Computed values

At the GGA-PBEsol level, the band of the C-C stretch of CH3 bonded to C (mixed with the bend of CH bonded to two C and two Mo; C-C stretch of C bonded to three C and Mo; one mode per cell) at the reacting site after the step Pt(MeCp)Me3 → Pt(MeCp)Me2* + Me* on bare Mo(110) (1.1 nm² cell) (remark: other bonds also changed, which the equation doesn't show; the product may have lower forms) shows a mean length of the stretching bonds of 1.495 Å.
According to r2SCAN+rVV10, the band of the O-H stretch of weakly hydrogen-bonded OH bonded to Si (one mode per cell) at the reacting site before the step Ge-O-H* + Hf(NMe2)4 → Ge-O-Hf(NMe2)3* + HNMe2 (earlier: GeCl4 binds at O-H and loses Cl as HCl, then H2O replaces the grafted group's Cl with OH, releasing HCl (three times)) on Q³ α-cristobalite SiO2(101) surface (4.9 SiOH nm⁻²) (1.6 nm² cell) has a mean length of the stretching bonds of 0.965 Å, a Cartesian force constant between the bond's two atoms (along the bond) of 48.7 eV/Å² and a hydrogen-bond length from H to O of 2.57 Å.